Calculated properties

CH3CH(CH3)OH* on Ru(0001) with C5H5 preadsorbed at 1.9 nm⁻², 1.59 nm² of surface per periodic cell; rev-vdW-DF2; shortest O-Ru distance (adsorbate O, surface Ru) 2.36 angstrom; longest intra-adsorbate C-C bond length 1.52 angstrom; length of the C–O bond in the adsorbed state 1.46 angstrom